Task: estimate the PBEsol on r2SCAN+rVV10 geometries result for a free-standing (101) film of 2 cation layers cut from tetragonal (P42/nmc) HfO2 (indexed on a 3.6 × 3.6 × 5.2 Å cell, with 4 H2O taken up on each face per 45 Å² cell) (remark: the same calculation in r2SCAN+rVV10 missed its lab check; it may have no barrier to the lower form; only metastable).
Answer: specific surface energy (mean of both faces, relative to the crystal and free H2O at 0 K) -0.37 J/m² and E_ads per H2O on the clean slab (negative if exothermic) -1.080 eV

Q: What does PBEsol on r2SCAN+rVV10 geometries give for a slab model of the orthorhombic Pca21 Hf0.5Zr0.5O2 (010) surface (free-standing, 4 cation layers) (clean slab, c as the polar axis, Hf layers alternating with Zr layers) (remark: not checked against measurements)?
A: The specific surface energy (mean of both faces) is 1.79 J/m², the ΔE_tot w.r.t. the bulk P21/c phase is 796.3 meV per cation, the energy of the parent bulk crystal relative to the bulk monoclinic (P21/c) phase is 55.2 meV per cation and the magnitude of the vacuum-level step across the film is 0.00 eV.

Task: estimate the r2SCAN on r2SCAN+rVV10 geometries result for a free-standing (-111) film of 5 cation layers cut from monoclinic (P21/c) ZrO2 (with 3 HCl taken up on each face per 44 Å² cell) (remark: not checked against measurements).
Answer: specific surface energy (mean of both faces, relative to the crystal and free HCl at 0 K) -0.28 J/m², E_rel w.r.t. monoclinic P21/c bulk and HCl(g) at 0 K -77.5 meV per cation and E_ads per HCl on the clean slab (negative if exothermic) -1.311 eV

Q: What does RPBE//rev-vdW-DF2 give for the (100) surface of Al3Ti in I4/mmm (axes: 3.8 × 3.8 × 8.6 Å) (remark: not checked against measurements)?
A: The specific surface energy is 1.67 J/m².

Task: estimate the LDA on r2SCAN+rVV10 geometries result for a free-standing (110) film of 7 cation layers cut from cubic (fluorite, Fm-3m) CeO2 (bare) (remark: not checked against measurements).
Answer: specific surface energy (mean of both faces) 1.35 J/m², energy relative to the bulk cubic (fluorite, Fm-3m) phase 500.3 meV per cation and magnitude of the vacuum-level step across the film 0.00 eV

Q: What does optB88-vdW//rev-vdW-DF2 give for the (101) surface of MoSi2 (molybdenum disilicide) in #139 (outer planes as cut: Mo/Si/Si/Mo at depths of 0.0/1.0/2.0/3.0 Å, axes: 3.2 × 3.2 × 7.9 Å) (remark: not checked against measurements)?
A: The specific surface energy (at mid-range chemical potentials) is 3.57 J/m².

Q: What does PBEsol on r2SCAN+rVV10 geometries give for the 7-cation-layer brookite TiO2(010) slab in vacuum (Miller indices referred to a 9.2 × 5.4 × 5.1 Å cell, clean surface) (remark: not checked against measurements)?
A: The specific surface energy (mean of both faces) is 0.95 J/m² and the magnitude of the vacuum-level step across the film is 0.01 eV.

Q: What does r2SCAN+rVV10//rev-vdW-DF2 give for the (010) surface of Rh2Si in Pnma (axes: 5.5 × 3.9 × 7.4 Å) (remark: not checked against measurements)?
A: The specific surface energy is 2.55 J/m².